We ran HSE06+D3 on C₃BrN (space group P2₁/m) (P = 8 GPa) and found that its calculated Eg is 3.7 eV.